Simulation summary

| compound | symmetry | case | method | remark | result | observed |
|---|---|---|---|---|---|---|
| Bi3SbS2Te4 | Cm | isolated sheet, 1 layer | r2SCAN+D4 | doubtful | ionization potential 5.45 eV | - |
| LiNbO3-type manganese(II) titanate | - | Bi_Ti, 1 in 8 | PBEsol | - | lattice constant a 5.146 angstrom; lattice constant c 14.02 angstrom; avg. dopant–NN distance (6 neighbors) 2.302 angstrom; volume change per atom 3.104 % | - |
| PtPdGeSi | Pmc21 | - | PW91 | doubtful: it includes the strain energy of another functional's geometry | E_f -0.46 eV per atom | - |
| In2GaSbAs2 | P3m1 | neutral In interstitial, 24-atom cell, from the pure elements | MACE-MPA-0 (machine-learned potential) | - | defect formation enthalpy ΔH_f 1.68 eV | - |
| ordered In0.5Al0.5Te | P-6m2 | - | vdW-DF-C09 | - | theoretical band-gap energy 0.52 eV | - |
| Sn2Ge6TeSSe6 | Cm | - | PET-MAD-S 1.6 (machine-learned potential) | doubtful: it includes the strain energy of another functional's geometry | E_f -0.20 eV per atom | - |
| 2H-silicon carbide | - | - | HSE06@PBE | - | theoretical band-gap energy 3.22 eV | band gap = 3.33 eV (2H, indirect) |
| PbCdSSe | P63mc | - | PBE | - | atomic volume 29.7 Å^3/atom | - |
| Pb3Sn2S5 (lead tin sulfide) | C2/m | - | r2SCAN | - | mean bond length at the S site for 6-fold coordination 2.957 angstrom | - |
| WSeTe | P-3m1 | isolated sheet, 3 layers | r2SCAN+rVV10 | - | theoretical min. direct gap 1.508 eV | - |
| Rb3CuO2 | P21/c | Ba substituting for Rb (site 2 of 3), 1 in 12 | PBEsol | - | energy of substitution -0.37 eV | - |
| GeSi2C2Sn | P3m1 | V_C^{0} (next to 4 Si), 24-atom cell | PBE | - | electronic density of states near the Fermi level (within about 0.4 eV) 0.202 states/eV per atom | - |
| NaSbSeTe | R3m | Sb_Na^{0}, 28-atom cell | PBEsol | - | maximum local spin moment 0.001 Bohr magnetons | - |
| Be4SeS3 | P-43m | - | PBE+D3 | doubtful: it includes the strain energy of another functional's geometry | formation energy referenced to the F-43m phases of BeSe and BeS -46.68 meV/atom | - |
| WMo6 | R-3 | - | PBEsol | - | lattice constant a 11.73 angstrom; lattice constant c 2.716 angstrom; density 11.69 g cm⁻³; mean distance to the closest neighbouring atom 2.713 angstrom; shortest interatomic distance 2.713 angstrom | - |
| hcp Ag | P63/mmc | Ge substituting for Ag, 1 in 36 | LDA | doubtful: it includes the strain energy of another functional's geometry | energy of substitution -0.10 eV | - |
| B3 aluminium phosphide | - | - | PBE | - | lattice constant a 5.508 angstrom; density 2.304 g cm⁻³; mean distance to the closest neighbouring atom 2.385 angstrom; shortest interatomic distance 2.385 angstrom | a = 5.44 Å (zincblende), density = 2.4 g/cm³ (cubic, 300 K) |
| Fe-Co-Ni compound Fe5Co2Ni3 | P2/m | - | PET-OMat-S (machine-learned potential) | - | atomic volume 11.2 Å^3/atom | - |
| Bi3SbTe6 | Pm | isolated sheet, 2 layers | PBEsol+D3 | - | electron affinity χ 4.56 eV | - |
| LiAgF2 | R-3m | - | PET-MAD-S 1.6 (machine-learned potential) | - | E_f -2.15 eV per atom | - |
| Pd-Au compound PdAu | R-3m | O_i^{0}, under +0.8% of biaxial strain in the (0001) plane ({111} on the underlying cubic axes), 32-atom cell, Au-rich | PBEsol | doubtful | defect formation enthalpy ΔH_f 1.03 eV | - |
| (001)-oriented PdNiGeSi surface | P21 | 11.1 Å film | r2SCAN | - | surface energy 0.99 J m-2 | - |
| Ni-Cu compound NiCu | P4/nmm | (110) slab, 5.3 Å film | PBEsol | - | electronic density of states near the Fermi level (within about 0.2 eV) 1.297 states/eV per atom; spin polarization around the Fermi energy -66.82 %; maximum local spin moment 0.564 Bohr magnetons | - |
| (001)-oriented c-silicon surface | - | 5.5 Å film, hydrogen-capped | HSE06@PBE | - | theoretical band-gap energy 2.73 eV | bulk Si (crystalline, Fd-3m): band gap = 1.1 eV |
| GeO2 | - | (101) film, about 7 Å thick, with Se for the outermost O | HSE06 | - | theoretical band-gap energy 1.44 eV | - |
| CoNiSi4 (cobalt nickel silicide) | P4/mmm | (101) slab, 9.2 Å film | PBEsol | - | electronic density of states near the Fermi level (within about 0.2 eV) 0.218 states/eV per atom | - |
| SiGe3C2O4 | C2 | - | optB88-vdW | doubtful: it includes the strain energy of another functional's geometry | formation energy referenced to the I-4m2 phases of Ge2CO2 and Si2CO2 -3.785 meV/atom | - |
| D022-TiGa3 | I4/mmm | Ti_Ga^{0} (site 2 of 2), 36-atom cell, Ti-rich | PBEsol | - | defect formation enthalpy ΔH_f -0.38 eV | - |
| W4Mo | R-3m | (0001) surface, 4.6 Å film | PBEsol | - | surface energy 3.85 J m-2 | - |
| ordered Ta0.875Nb0.125 | Im-3m | - | PBE | - | electronic density of states near the Fermi level (within about 0.4 eV) 1.327 states/eV per atom | - |
| Cd3MnTe4 | Pmm2 | Bi substituting for Te (next to 3 Cd and 1 Mn), 1 in 16 | LDA | doubtful: it includes the strain energy of another functional's geometry | energy of substitution 1.68 eV | - |
| ordered Al0.75Ga0.25N | Pm-3m | - | PBEsol | - | highest phonon frequency at q = 0 for the cell used in the calculation 675.8 cm^-1; formation energy referenced to the Fm-3m phases of AlN and GaN 27.97 meV/atom | - |